Computed values

Compound, System, Theory, Remark, Result
CoSi2(110) slab with Co/Si termination carrying adsorbed Co(CH3N(CH2)CH2CH2N(CH3)CH3), -, rev-vdW-DF2, -, Co-N bond length within the adsorbate 2.28 Å
Co(tmeda)Cl2 adsorbed on Co/Si-terminated CoSi(100) precovered with 2.6 N(CH3)2 per nm², "1.56 nm² cell, tmeda: tetramethylethylenediamine", rev-vdW-DF2, an adsorbed state may be short-lived, Co-N bond length within the adsorbate 2.24 Å; longest Co-Cl bond length within the adsorbate 2.47 Å